Calculated properties

| crystal | symmetry | system | functional | remark | result |
|---|---|---|---|---|---|
| double perovskite Ba2ScNbO6 | Fm-3m | (111) surface, ending in half a plane of Sc over BaO3, from the bulk band edges | r2SCAN | - | ionisation energy 3.57 eV |
| quartz (silicon(IV) oxide) | P3<sub>2</sub>21 | pair made of a C-on-Si substitution and an As-on-Si substitution | r2SCAN | the host may rearrange around As_Si–C_Si(-1) | complex binding energy ((As<sub>Si</sub>–C<sub>Si</sub>)<sup>-</sup> from As<sub>Si</sub><sup>-</sup> + C<sub>Si</sub><sup>0</sup>, positive if bound) 1.43 eV |
| Ag<sub>3</sub>RbS<sub>2</sub> | C2/m | F-on-S substitution, Wyckoff position 4i (0.2, 0, 0.7), at the chemical potential limit that most favours the defect | r²SCAN with HSE06 band edges | - | defect formation energy E^f for a mid-gap Fermi level 1.52 eV |
| AlGa<sub>4</sub>CuTe<sub>8</sub> (001) | P-42m | half a plane of Cu termination above 2 Te | r²SCAN+rVV10 | - | direction-averaged surface stress (tensile positive) 0.1 N/m |
| Ca<sub>2</sub>Ga<sub>0.214</sub>Al<sub>1.786</sub>O<sub>5</sub> | Ima2 | randomly mixed alloy | r2SCAN | - | E<sub>mix</sub> 1.2 meV per atom; regular-solution coefficient of the mixing energy 0.059 eV per shared site; D<sub>calc</sub> 3.62 g/cm3; excess volume relative to Vegard's law 0.1 % |
| Ga<sub>4</sub>GeSb<sub>2</sub>Te | I-42m | vacancy on the Ga sublattice | r²SCAN+rVV10 with HSE06 band edges | - | no. of unpaired e⁻ (charge 0) 1; no. of unpaired e⁻ (charge -1) 0.00; no. of unpaired e⁻ (charge -2) 1; no. of unpaired e⁻ (charge -3) 0.00 |
| Ga<sub>2</sub>Ba<sub>2</sub>SiO<sub>7</sub> (100) | P2<sub>1</sub> | half a plane of Ba termination above O | r2SCAN | - | direction-averaged surface stress (tensile positive) -0.4 N/m |
| CsWCl6 | C2/c | (133) surface, ending in 2 Cl (out of CsWCl6) over CsWCl4 (out of CsWCl6) and CsWCl6 | r²SCAN+U+rVV10 | - | γ<sub>surf</sub> 0.17 J/m^2 |